Calculated properties

We ran r2SCAN+rVV10 on ZrSe2S (space group P2_1/m, monoclinic) and found that its zirconium 4d occupation number per atom is 2.7, its selenium 4p occupation number per atom is 4.2, its occupied Se 4p band center relative to the valence band maximum is -2.71 eV, its sulfur 3p occupation number per atom is 4.7 and its occupied S 3p band center relative to the valence band maximum is -2.63 eV.

We ran r²SCAN on Pd12In3Sn (space group P4/mmm, tetragonal) and found that its tin 5s occupation number per atom is 1.4, its DOS-weighted average of E − E_F over occupied Sn 5s states is -7.58 eV, its tin 5p occupation number per atom is 2.3 and its DOS-weighted average of E − E_F over occupied Sn 5p states is -4.20 eV.

We ran r²SCAN on Ni12Al3Sn (space group P4/mmm) and found that its nickel 3d occupation number per atom is 8.9, its DOS-weighted average of E − E_F over occupied Ni 3d states is -2.00 eV, its aluminum 3p occupation number per atom is 2.4, its DOS-weighted average of E − E_F over occupied Al 3p states is -4.33 eV, its tin 5s occupation number per atom is 1.5 and its DOS-weighted average of E − E_F over occupied Sn 5s states is -8.57 eV.

When NaBiCrMoO8 (space group I-4, tetragonal) is calculated with r²SCAN, the bismuth 6s occupation number per atom is 1.8, the occupied Bi 6s band center relative to the valence band maximum is -7.81 eV, the bismuth 6p occupation number per atom is 1.1, the occupied Bi 6p band center relative to the valence band maximum is -4.05 eV, the chromium 3d occupation number per atom is 3.9 and the occupied Cr 3d band center relative to the valence band maximum is -3.97 eV.

When Pd9AgZn2 (space group P4/mmm, tetragonal) is calculated with r²SCAN, the palladium 4d occupation number per atom is 9.4, the DOS-weighted average of E − E_F over occupied Pd 4d states is -2.52 eV, the silver 4d occupation number per atom is 9.8, the DOS-weighted average of E − E_F over occupied Ag 4d states is -4.42 eV, the zinc 3d occupation number per atom is 10 and the DOS-weighted average of E − E_F over occupied Zn 3d states is -6.99 eV.

We ran r²SCAN on Ba8Pd5Ag (space group I-4, tetragonal) and found that its barium 5p occupation number per atom is 6.0, its DOS-weighted average of E − E_F over occupied Ba 5p states is -14.16 eV, its palladium 4d occupation number per atom is 9.7, its DOS-weighted average of E − E_F over occupied Pd 4d states is -2.67 eV, its silver 4d occupation number per atom is 9.9 and its DOS-weighted average of E − E_F over occupied Ag 4d states is -5.11 eV.

We ran r2SCAN+rVV10 on Cs2In2Cl5 (space group Imma, orthorhombic) and found that its cesium 5p occupation number per atom is 6.0, its DOS-weighted average of E − E_F over occupied Cs 5p states is -9.69 eV, its indium 5s occupation number per atom is 1.5, its DOS-weighted average of E − E_F over occupied In 5s states is -4.49 eV, its indium 5p occupation number per atom is 1.0 and its chlorine 3p occupation number per atom is 5.5.

When barium selenate (BaSeO4) (space group I4_1/a, tetragonal) is calculated with r²SCAN, the barium 5p occupation number per atom is 5.9, the occupied Ba 5p band center relative to the valence band maximum is -9.93 eV, the selenium 4p occupation number per atom is 1.4, the occupied Se 4p band center relative to the valence band maximum is -5.00 eV, the oxygen 2p occupation number per atom is 5.0 and the occupied O 2p band center relative to the valence band maximum is -1.93 eV.

When SrPd4Al6 (space group P-6m2, hexagonal) is calculated with r²SCAN, the palladium 4d occupation number per atom is 9.4, the DOS-weighted average of E − E_F over occupied Pd 4d states is -3.86 eV, the aluminum 3p occupation number per atom is 2.2 and the DOS-weighted average of E − E_F over occupied Al 3p states is -3.44 eV.

We ran r2SCAN+rVV10 on Tl5NbS4Cl2 (space group Amm2, orthorhombic) and found that its chlorine 3p occupation number per atom is 5.4 and its occupied Cl 3p band center relative to the valence band maximum is -2.37 eV.

When samarium tritelluride (SmTe3) (space group Cmcm, orthorhombic) is calculated with r2SCAN+rVV10, the samarium 5d occupation number per atom is 2.1, the tellurium 5s occupation number per atom is 1.8, the DOS-weighted average of E − E_F over occupied Te 5s states is -11.09 eV, the tellurium 5p occupation number per atom is 4.2 and the DOS-weighted average of E − E_F over occupied Te 5p states is -2.70 eV.

We ran r2SCAN+rVV10 on C20H13F3N2O2 (space group P-1) and found that its carbon 2p occupation number per atom is 2.7, its occupied C 2p band center relative to the valence band maximum is -4.91 eV, its hydrogen 1s occupation number per atom is 0.7, its occupied H 1s band center relative to the valence band maximum is -5.71 eV, its oxygen 2p occupation number per atom is 4.5 and its occupied O 2p band center relative to the valence band maximum is -3.33 eV.

When bismuth manganese trioxide (BiMnO3) (space group P2_1/c, monoclinic) is calculated with r2SCAN+U, the oxygen 2p occupation number per atom is 5.0 and the occupied O 2p band center relative to the valence band maximum is -3.84 eV.

When YIr2Ga2 (space group P4/nmm, tetragonal) is calculated with r²SCAN, the gallium 4p occupation number per atom is 2.2 and the DOS-weighted average of E − E_F over occupied Ga 4p states is -3.65 eV.

We ran r²SCAN on ScTiSb (space group I4/mmm, tetragonal) and found that its scandium 3d occupation number per atom is 2.0, its DOS-weighted average of E − E_F over occupied Sc 3d states is -1.73 eV, its titanium 3d occupation number per atom is 3.0, its DOS-weighted average of E − E_F over occupied Ti 3d states is -1.32 eV, its antimony 5s occupation number per atom is 1.5 and its DOS-weighted average of E − E_F over occupied Sb 5s states is -10.20 eV.

We ran r²SCAN on YMg2As2 (space group P-3m1, trigonal) and found that its yttrium 4d occupation number per atom is 2.2, its arsenic 4s occupation number per atom is 1.7, its DOS-weighted average of E − E_F over occupied As 4s states is -12.23 eV, its arsenic 4p occupation number per atom is 4.6 and its DOS-weighted average of E − E_F over occupied As 4p states is -4.13 eV.

When Mg3TaRh4 (space group R-3m, rhombohedral) is calculated with r²SCAN, the tantalum 5d occupation number per atom is 3.7, the DOS-weighted average of E − E_F over occupied Ta 5d states is -3.44 eV, the rhodium 4d occupation number per atom is 8.6 and the DOS-weighted average of E − E_F over occupied Rh 4d states is -2.59 eV.

When KTi3Si2O(PO4)6 (space group P-31c) is calculated with r2SCAN+U, the potassium 3p occupation number per atom is 6.0, the DOS-weighted average of E − E_F over occupied K 3p states is -14.67 eV, the titanium 3d occupation number per atom is 1.9, the DOS-weighted average of E − E_F over occupied Ti 3d states is -6.07 eV, the silicon 3p occupation number per atom is 0.9 and the DOS-weighted average of E − E_F over occupied Si 3p states is -9.15 eV.

When glycine silver nitrate (C2H5AgN2O5) (space group P2_1/c, monoclinic) is calculated with r2SCAN+rVV10, the silver 4d occupation number per atom is 9.9, the occupied Ag 4d band center relative to the valence band maximum is -2.06 eV, the carbon 2p occupation number per atom is 2.3, the occupied C 2p band center relative to the valence band maximum is -6.45 eV, the oxygen 2p occupation number per atom is 4.6 and the occupied O 2p band center relative to the valence band maximum is -4.05 eV.

When Tl2FeCrF6 (space group I4/mmm, tetragonal) is calculated with r2SCAN+U, the thallium 6s occupation number per atom is 1.9, the occupied Tl 6s band center relative to the valence band maximum is -4.61 eV, the thallium 6p occupation number per atom is 0.5, the occupied Tl 6p band center relative to the valence band maximum is -5.86 eV, the iron 3d occupation number per atom is 6.1 and the occupied Fe 3d band center relative to the valence band maximum is -3.91 eV.

When TiIrSe4 (space group C2/m) is calculated with r2SCAN+rVV10, the titanium 3d occupation number per atom is 2.7, the DOS-weighted average of E − E_F over occupied Ti 3d states is -2.88 eV, the iridium 5d occupation number per atom is 7.6, the DOS-weighted average of E − E_F over occupied Ir 5d states is -3.12 eV, the selenium 4p occupation number per atom is 4.3 and the DOS-weighted average of E − E_F over occupied Se 4p states is -3.30 eV.

We ran r²SCAN on Ca2In (space group Pnma, orthorhombic) and found that its indium 5s occupation number per atom is 1.6, its DOS-weighted average of E − E_F over occupied In 5s states is -5.15 eV, its indium 5p occupation number per atom is 3.5 and its DOS-weighted average of E − E_F over occupied In 5p states is -1.01 eV.

When LiCO2Br (space group Pmmn) is calculated with r2SCAN+rVV10, the carbon 2p occupation number per atom is 1.7, the occupied C 2p band center relative to the valence band maximum is -7.07 eV, the oxygen 2p occupation number per atom is 4.5, the occupied O 2p band center relative to the valence band maximum is -5.64 eV, the bromine 4p occupation number per atom is 5.8 and the occupied Br 4p band center relative to the valence band maximum is -0.79 eV.

When MgPdIn4 (space group Cmcm, orthorhombic) is calculated with r²SCAN, the palladium 4d occupation number per atom is 9.4, the DOS-weighted average of E − E_F over occupied Pd 4d states is -3.59 eV, the indium 5s occupation number per atom is 1.1, the DOS-weighted average of E − E_F over occupied In 5s states is -5.61 eV, the indium 5p occupation number per atom is 2.2 and the DOS-weighted average of E − E_F over occupied In 5p states is -3.36 eV.